Simulation summary

When the reaction HfCl4 → HfCl3* + Cl* at a full inhibitor layer of isopropanol (bound by iPrOH → C3H7O* + ½ H2; 3.8 per nm²) on bare Ru(0001) (1.57 nm² cell) is calculated with optB88-vdW//r²SCAN+rVV10 (remark: not checked against measurements; the inhibitors move aside, over an unknown barrier), the ΔEr for forming the adsorbed products from the non-interacting reactants is -1.44 eV. When the reaction MoOCl4 → MoOCl4* (between the inhibitors) at a full inhibitor layer of butanethiol (bound by BuSH → C4H9S* + ½ H2; 5.9 per nm²) on bare Mo(110) surface (cell footprint 1.54 nm²) is calculated with rev-vdW-DF2//r²SCAN+rVV10 (remark: not checked against measurements; the inhibitors move aside, over an unknown barrier), the ΔEr for forming the adsorbed products from the non-interacting reactants is -1.66 eV.